Calculated properties

According to DFT-PBE, NdCuMnSn₂ in P4/nmm, #129 has a volume of 22 Å³/atom.
According to DFT-PBEsol, Ta₂Se₅ in I4/mmm, #139 has a density of states within about 0.2 eV of the Fermi level of 0.500 states/eV per atom.
According to DFT (r2SCAN), MoFe₂Al in Fm3̄m, #225 (remark: not the ground state; doubtful: the cell isn't fully relaxed) has a computed band gap of 0.0 eV.
According to DFT-PBE, ErNi₄B₄ in P4₂/n, #86 has a volume of 10 Å³/atom.
According to DFT-PBEsol, Ba₂BiTaO₆ in C2/m, #12 (biaxially strained by -1% in the (100) plane) has a lattice constant a of 10.43 Å, a lattice constant b of 5.966 Å, a lattice constant c of 6.042 Å, a density of 8.169 g/cm³, a mean distance to the nearest neighbour of 2.159 Å and a shortest distance from Bi to its first shell of neighbours of 2.310 Å.
According to SevenNet-l3i5 (machine-learned potential), rock-salt indium monoselenide in Fm3̄m, #225 (remark: doubtful: it includes the strain energy of another functional's geometry) has an energy relative to the P63/mmc structure of 88.14 meV/atom.
At the DFT-PBEsol level, MgHg₃O₄ in Pm, #6 shows a formation energy of -0.8 eV/atom.
At the LDA+U level, RbFeF₃ in Pm3̄m, #221 (remark: not the ground state) shows a computed band gap of 0.0 eV.
According to DFT-PBEsol, ScInO3 in R3c has an elastic constant C33 of 228.5 GPa, an elastic constant C44 of 71.12 GPa, a Poisson's ratio (Hill average) of 0.323, a longitudinal speed of sound in a polycrystal of 6.895 km/s, a transverse speed of sound in a polycrystal of 3.526 km/s and an elastic Debye temperature of 510.9 K.
According to PET-MAD-S 1.6 (machine-learned potential), titanium aluminum carbide 312 MAX phase has a volume of 13 Å³/atom.
According to WC, wurtzite magnesium oxide has a computed band gap of 3.4 eV. Experimentally, MgO (Fm-3m) has a band gap of 7.7 eV (approximate).
According to DFT-PBE, SnSiC₂ in P3m1, #156 (ordering with P3m1 symmetry, 12% of pairs unlike) (remark: doubtful: it includes the strain energy of another functional's geometry) has a formation energy of 0.5 eV/atom.